Crystal; Case; Method; Remark; Change in tellurium 3d binding energy from its perfect-crystal value [eV]
zinc-blende cadmium telluride; complex formed by a vacancy on the Cd sublattice and H at an interstitial site, charge +1, atom: Te with 3 Cd at 2.77 to 2.80 Å, 2.6 Å from the defect; PBEsol ΔSCF on r2SCAN geometries; such values missed their lab check, which had only other elements; -0.20